Calculated properties

thermal ALD of Cu on Cu(111) from Cu(P(CH3)3)Cp, then HI, then H2, doses: 10 Pa for 2 s then 100 Pa for 10 s then 100 Pa for 10 s, with 5 s purges by a mean-field microkinetic model on r²SCAN+rVV10//rev-vdW-DF2 (worse than guessing on published processes) (remark: this model missed its lab check; the precursor already loosens a ligand as it lands; the model has no sink for the precursor's carbon, so any that stays limits growth; self-limited growth) -> net Cu growth per cycle at 100 °C 0.81 atoms/nm², net Cu growth per cycle at 200 °C 2.6 atoms/nm², net Cu growth per cycle at 300 °C 3.3 atoms/nm², net Cu growth per cycle at 400 °C 4.8 atoms/nm²